Computed values

La3Ni2As2N3 (space group I4/mmm) | r²SCAN (remark: metallic, and in good metals electrons carry most of the heat) | K/μ 1.96 | longitudinal wave speed cL 5.61 km s⁻¹ | transverse elastic wave velocity vt 3.09 km s⁻¹ | mean sound speed 3.44 km s⁻¹ | θD 403 K | theoretical minimum κL 1.0 W/m·K
CaNiAs₂ (space group Cmcm) | r²SCAN (remark: metallic, and in good metals electrons carry most of the heat) | K/μ 2.74 | longitudinal wave speed cL 4.78 km s⁻¹ | transverse elastic wave velocity vt 2.37 km s⁻¹ | mean sound speed 2.66 km s⁻¹ | θD 298 K | theoretical minimum κL 0.75 W/m·K
La₁₄YZr (space group P4/mmm) | r²SCAN (remark: metallic, and in good metals electrons carry most of the heat) | K/μ 2.28 | longitudinal wave speed cL 2.54 km s⁻¹ | transverse elastic wave velocity vt 1.34 km s⁻¹ | mean sound speed 1.50 km s⁻¹ | θD 135 K | theoretical minimum κL 0.27 W/m·K
Mg₂VO₃ (space group Immm) | r2SCAN+U | K/μ 1.37 | longitudinal wave speed cL 8.94 km s⁻¹ | transverse elastic wave velocity vt 5.44 km s⁻¹ | mean sound speed 6.01 km s⁻¹ | θD 843 K | theoretical minimum κL 2.4 W/m·K
MgMnP₂O₇ (space group P-1) | r2SCAN+U | K/μ 1.48 | longitudinal wave speed cL 5.20 km s⁻¹ | transverse elastic wave velocity vt 3.10 km s⁻¹ | mean sound speed 3.43 km s⁻¹ | θD 453 K | theoretical minimum κL 1.2 W/m·K
La₄Zr₃O₁₂ (space group P-1) | r²SCAN | K/μ 2.32 | longitudinal wave speed cL 6.38 km s⁻¹ | transverse elastic wave velocity vt 3.34 km s⁻¹ | mean sound speed 3.73 km s⁻¹ | θD 451 K | theoretical minimum κL 1.2 W/m·K
Ba₂RhIrN₂ (space group Pmmm) | r²SCAN (remark: metallic, and in good metals electrons carry most of the heat) | K/μ 2.32 | longitudinal wave speed cL 4.56 km s⁻¹ | transverse elastic wave velocity vt 2.38 km s⁻¹ | mean sound speed 2.67 km s⁻¹ | θD 289 K | theoretical minimum κL 0.69 W/m·K
LaAg₁₂ (space group I4/mmm) | r²SCAN (remark: metallic, and in good metals electrons carry most of the heat) | K/μ 3.52 | longitudinal wave speed cL 3.63 km s⁻¹ | transverse elastic wave velocity vt 1.65 km s⁻¹ | mean sound speed 1.86 km s⁻¹ | θD 207 K | theoretical minimum κL 0.54 W/m·K